At the DFT-LDA level, the (110) surface of CuInSn (F-43m) (8.9 Å film) (remark: doubtful) shows a work function of 4.34 eV.

At the GGA-PBEsol level, a monoclinic RuFeP4(110) slab (P2/m, #10) (7.3-Å-thick slab) shows a work function of 4.99 eV.

According to GGA-PBEsol, a cubic ZrPt3(111) slab (4.6-Å-thick slab) has a work function of 5.13 eV.

At the r2SCAN meta-GGA level, an orthorhombic Zr3ZnO(110) slab (Cmcm, #63) (6.5-Å-thick slab) shows a work function of 3.47 eV.